DFT results

| Formula | Space group | Case | Theory | Remark | Result |
|---|---|---|---|---|---|
| KMnF4 | P21/c | (010) surface, 7.7 Å film | HSE06 | - | calculated E_gap 4.48 eV |
| Pt4Zn3Ga | Fmmm | - | PET-OMAD-S (machine-learned potential) | - | volume 14.1 A^3/atom |
| Sr2MgRhO6 | I4/m | V_O⁰ defect (4-fold site), 30-atom cell | vdW-DF2 | not the ground state | density of states within about 0.4 eV of the Fermi energy 0.632 states/eV per atom; spin polarisation in the vicinity of the Fermi level -2.23 % |
| YRuSn3 | I4mm | (100)-oriented surface, 4.7 Å film | HSE06 | doubtful: the cells may differ in a second way, such as a distortion that only some of them made, so their differences needn't come from the stated change | density of states within about 0.2 eV of the Fermi energy 0.338 states/eV per atom |
| Zn5Hg3Se4Te4 | Cm | - | r²SCAN | - | volume 28.0 A^3/atom |
| BiRu3O6 | R3 | H_i⁰ defect, 30-atom cell, from the pure elements | MACE-MPA-0 (machine-learned potential) | doubtful: it relaxed to a cell whose proportions differ from the given one's by over 8% | ΔEf 0.56 eV |
| LaYAuSi3 | Fmmm | Ca_La defect, 1 in 4 | r²SCAN | - | density of states within about 0.4 eV of the Fermi energy 0.333 states/eV per atom |
| Co2Pd3Ni3 | Cm | Cu substituting for Pd (next to 4 Co, 5 Ni and 3 Pd), 1 in 9 | PBEsol | - | a 10.95 angstrom; b-axis lattice constant 2.599 angstrom; c-axis length 8.584 angstrom; mean distance between the dopant and its 12 nearest neighbours 2.549 angstrom; atomic volume change ΔΩ/Ω0 -1.213 % |
| MgNi2Ga | P4/mmm | (110)-oriented surface, 4.1 Å film | r²SCAN | - | E_surf 1.31 J/m^2 |
| LaMn6Sn4Ge2 | P6/mmm | - | r²SCAN | doubtful | wavenumber of the lowest-lying optical phonon at the Brillouin zone centre (negative if imaginary) 73.14 cm-1 |
| WCr5 | C2/m | - | r²SCAN+rVV10 | - | volume 12.1 A^3/atom |
| BaTiNiAs2 | I-4m2 | - | HSE06 | - | me* 0.29 m0 |
| SbTeSe | P-1 | - | SOGGA | - | Voigt-Reuss-Hill Poisson ratio ν_VRH 0.324; polycrystalline P-wave velocity 2.755 km s⁻¹; transverse acoustic velocity vT in polycrystalline form 1.406 km s⁻¹; ΘD (elastic) 155.1 K |
| CsClF6 | R-3 | - | HSEsol | - | calculated direct band gap 4.619 eV |
| In2S3 | I4_1md | - | r²SCAN | - | a 7.290 angstrom; c-axis length 11.58 angstrom |
| Rb5Au3O2 | Pbam | (100)-oriented surface, 11.0 Å film | AM05 | - | calculated direct band gap 0.710 eV |